crystal & case & method & remark & quadrupole coupling C_Q of ¹⁷O [MHz] \\
\hline
amorphous InGaZnO4 of low density (4.75 g/cm³) & O atom (bonded to 2 In and 1 Zn; 3.49 Å from the defect) at an O vacancy holding two H (charge +2; as one H on metal and a hydroxyl; the missing O was bonded to 2 In and 1 Ga; nearest metals Ga at 1.7 Å, In at 2.0 Å, In at 2.3 Å, In at 3.6 Å and Zn at 4.6 Å) & HSE06 on r2SCAN geometries & such values missed their lab check; a learned potential made the glass & 4.95 \\